1. Fe10InSn in C2/m: DFT-r2SCAN ⟨d⟩ from the In site to its 14 NNs 2.770 Å